First-principles data

Crystal & Case & Functional & Remark & C_Q (e²qQ/h) of ⁶⁷Zn [MHz] \\
\hline
amorphous InGaZnO4 (cooled at 270 K/ps) & Zn atom (bonded to 4 O; 3.81 Å from the defect) at interstitial H (charge -1; as H on metal; nearest metals Ga at 1.6 Å, Ga at 2.0 Å, In at 2.6 Å, Zn at 3.5 Å and Zn at 3.5 Å) & HSE06 on r²SCAN geometries & such values missed their lab check; a learned potential made the glass; usually not the lowest form at this charge & -24.2 \\